rutile TiO2 [P42/mnm], Tc on Ti's site, charge 0, spin 3/2, about D2h symmetry, nucleus: Ti with 6 O at 1.93 to 2.00 Å, 2.98 Å from the atom with the most spin, mean of 2 alike
functional: DFT-HSE06
remark: not checked against measurements
C_Q(⁴⁷Ti): -18.5 MHz
quadrupolar asymmetry parameter η_Q: 0.86

reaction H2* + Br* → HBr* + H* on Al-terminated D023-ZrAl3(110)
functional: r2SCAN+rVV10//rev-vdW-DF2
remark: the same calculation in rev-vdW-DF2 missed its lab check; the saddle has no imaginary mode on a rigid slab
activation energy E_a (reference: reactants adsorbed separately): 1.61 eV

amorphous Ga2O3 (a-Ga2O3), O atom (bonded to 3 Ga; 3.44 Å from the defect) at an O vacancy (charge +2; the missing O was bonded to 3 Ga; nearest metals Ga at 1.9 Å, Ga at 2.4 Å, Ga at 2.7 Å, Ga at 3.0 Å and Ga at 3.2 Å)
functional: DFT-r2SCAN
remark: not checked against measurements; a learned potential made the glass; without the cell's charged background, about 0.2 eV higher per unit of positive charge; with the core hole its sign may differ
initial-state O 1s core-level binding energy shift relative to the O average in the defect-free film: 0.21 eV
initial-state oxygen 1s core-electron binding energy minus that of the same atom without the defect: 0.43 eV

(10-14) NiCl2 with one additional NiCl2 unit, reaction Ni(C2H5)* + Cl* + C2H6(g) → Ni(C2H5)2* + HCl(g) at the added Ni atom (originally bonded to 4 Cl), surface unit cell of 1.44 nm²
functional: HSE06-D3(BJ)//r2SCAN+rVV10
remark: not checked against measurements
reaction energy of the ligand's uptake: 1.85 eV

OH-terminated α-cristobalite SiO2(101) with 4.9 single Si-OH groups per nm², band of the rock of CH3 bonded to Si (mixed with the antisymmetric Si-C stretch of CH3 bonded to Si; the 2nd highest in wavenumber of 3 such; 2 modes per cell) at the reacting site before the step O-SiMe3* + ZrCl4 → O-ZrCl3* + SiMe3Cl (earlier: SiMe3(NMe2) binds at O-H and loses NMe2 as HNMe2), 1.6 nm² supercell
functional: r2SCAN+rVV10
weight of the assigned motion in the band: 58 %

HfZrO4 [Pc], Sc on Hf's site next to Ta on Hf's site, polar orthorhombic phase, Hf and Zr in alternate (001) planes, charge -1, spin 1/2, about C1 symmetry, nucleus: Zr with 7 O at 2.04 to 2.26 Å, 3.44 Å from the atom with the most spin
functional: DFT-HSE06
remark: hardly checked against measurements for such a metal; the isotropic part is numerically unsure by about 3 MHz; the isotropic part lacks core polarization
isotropic ⁹¹Zr HFCC: -8.85 MHz

Cl-terminated Si0.5Ge0.5(100)-(2×1) (one Cl per dimer atom), surface Si atom (bonded to Ge and Si, and to 2 O of the adsorbate; 2.9 Å below the adsorbate-free surface's top heavy atom) beside reacted O3 (split into 2 × O (on Si) and O (on Ge and Si)), adsorbed at a surface density of 0.82 × 10¹⁴ per cm²
functional: r2SCAN on r2SCAN+rVV10 geometries
remark: one random arrangement of the alloy; other products may be lower
ground-state Bader charge of Si: 1.84 e
Si Bader charge (core-hole state, incl. hole charge): 1.19 e

a-InGaO (In:Ga = 1:1), O atom (bonded to 1 In and 2 Ga; 2.69 Å from the defect) at an O vacancy with one H 3.2 Å away (charge -1; as H on metal; the missing O was bonded to 3 In and 1 Ga; the metals nearest to the vacant site are Ga at 1.7 Å, In at 1.8 Å, In at 2.5 Å, Ga at 3.6 Å and Ga at 3.7 Å)
functional: DFT-r2SCAN
remark: such values missed their lab check; a learned potential made the glass; metals trap two of the electrons, and in HSE06 such forms are almost never as stable as charge +1
¹⁷O NMR quadrupolar coupling parameter C_Q: 4.03 MHz
η_Q: 0.27

aminated monoclinic HfO2(001), with 3.8 bridging NH2 and 3.8 bridging OH per nm², F atom (bonded to 2 Hf of the surface) of reacted hexafluorobutadiene (split into C4F5 (on O) and F (on Hf)), coverage 0.95 per nm²
functional: HSE06 ΔSCF on r2SCAN+rVV10 geometries
remark: not checked against measurements; the surface is metastable, as it has a lower form; other products may be lower
F 1s BE shift from gas-phase C4F6 F bonded to C with a 1.35 Å F–C bond: -4.38 eV

gaseous AuMe(NH3), name: ammine(methyl)gold
functional: G0W0@ωB97X-D3(BJ)//ωB97X-D3(BJ)
remark: not checked against measurements
IE of occupied level 7, numbered from the top with degenerate levels merged: 20.7 eV
IE of occupied level 8, numbered from the top with degenerate levels merged: 29.5 eV

clean Al(111) surface, C atom (in CH3; bonded to 3 H, and to Al of the surface) of the adsorbed product of the step GaMe3 → GaMe2* + Me*, adsorbed at a surface density of 0.91 × 10¹⁴ per cm²
functional: RPBE ΔSCF on r2SCAN+rVV10 geometries
remark: its lab check passed, but had no case like this; the product may have lower forms
C 1s core-level binding energy relative to E_F (calibrated against one experimental peak): 283.14 eV

TaN(001)/a-HfO2/TaN(001) stack with 4.8 extra O atoms per nm², Si on Hf's site (3.0 Å into the amorphous HfO2 from the electrode's outer plane; nearest its centre are Si at 0.0 Å, O at 1.6 Å and O at 1.6 Å) in a stack
functional: PBEsol on r2SCAN geometries
remark: atoms' shifts narrowly missed their lab check; one small model of the interface; the stack has a lower, rebuilt form; includes a wider rearrangement of the stack
average initial-state Hf 4f BE shift due to the defect for 2 atoms 3.7 Å from its center: 0.11 eV
defect-induced initial-state ΔE_B(N 1s) for one atom at a distance of 3.7 Å from the defect center: -0.10 eV
defect-induced initial-state ΔE_B(O 1s) for one atom at a distance of 3.8 Å from the defect center: -0.06 eV

bilayer of GaSe-type GaInSe2 (Se-Ga-In-Se from the bottom) in AbbA CbbC stacking, anion positions in capital letters, lowest atomic plane first
functional: optB86b-vdW
remark: not checked against measurements
potential step ΔV (upper minus lower vacuum): -411.3 mV
in-plane rigid-layer mode frequency: 13.7 cm⁻¹
interlayer breathing frequency ω_LB in the rigid-layer model: 22.7 cm⁻¹

In-Ga-Zn oxide (amorphous, 1:3:6 metal atomic ratio), Zn atom (neighbours O at 1.91, 1.96, 1.98 and 1.99 Å; nearest metal Zn at 2.71 Å; 2.54 Å from the defect) at interstitial H (charge +1; as a hydroxyl; nearest metals Zn at 2.5 Å, Zn at 2.5 Å, Zn at 2.6 Å, Ga at 3.1 Å and In at 3.6 Å)
functional: HSE06 ΔSCF on r2SCAN geometries
remark: not checked against measurements; a learned potential made the glass; includes a lasting rearrangement of the glass; without the cell's charged background, about 0.2 eV higher per unit of positive charge
XPS chemical shift ΔE_b of the Zn 2p level relative to its mean in the defect-free film: 0.47 eV

GaN [P63mc], (10-10) cleavage through a layer of interstitial O, hexagonal wurtzite, oxygen sheet concentration 1.51 atoms per nm² or 1 for every 4 primitive 2D cells, uncharged cell, split between atomic planes spaced 1.84 Å, each surface exposing both Ga and N
functional: DFT-r2SCAN
cohesive stress at a rigid separation of 0.25 Å: 30.7 GPa
cohesive stress at a rigid separation of 0.45 Å: 35.0 GPa
cohesive stress at a rigid separation of 0.65 Å: 32.4 GPa
cohesive stress at a rigid separation of 0.9 Å: 26.0 GPa
cohesive stress at a rigid separation of 1.4 Å: 13.6 GPa
cohesive stress at a rigid separation of 2.2 Å: 4.18 GPa

decomposition of Si3H8* to SiH3SiHSiH3* and H* on the Sc/Si-terminated (010) surface of ScSi indexed with c < a < b
functional: harmonic transition-state theory on rev-vdW-DF2
remark: this method missed its lab check on barriers; it probably has a faster way to split
base-10 logarithm of the forward reaction rate constant in s⁻¹ at 200 °C: 9.6
base-10 logarithm of the forward reaction rate constant in s⁻¹ at 300 °C: 10.6
base-10 logarithm of the forward reaction rate constant in s⁻¹ at 400 °C: 11.3
lg(k_rev/s⁻¹) at 300 °C, site-normalised, unit coverages: 8.3
log10 of the reaction probability per gas-surface collision at 300 °C: 0.0